Simulation summary

Compound  Case  Theory  Remark  Result
O vacancy near the amorphous HfO2/amorphous Al2O3 interface  a-HfO2 side, 1.9 Å from interface 1, site with 3 Hf nearest neighbors  hybrid DFT (HSE06)  one site in one model; a metastable level; this method missed its lab check  E(+1/0) − EV, with EV of amorphous HfO2 3.94 eV; EC − Et (+1/0, a-HfO2) 1.61 eV; E(+1/0) − EV, with EV of amorphous Al2O3 4.10 eV; EC − Et (+1/0, a-Al2O3) 1.33 eV; E(0/-1) − EV, with EV of amorphous HfO2 4.45 eV; EC − Et (0/-1, a-HfO2) 1.10 eV
O vacancy near the amorphous HfO2/amorphous SiO2 interface  0.8 Å from interface 1 on the amorphous SiO2 side  HISS  one site in one model; a nearby site is lower; a lower state of another sort isn't counted; the same calculation in HSE06 missed its lab check  E(+2/0) − EV, with EV of amorphous HfO2 2.51 eV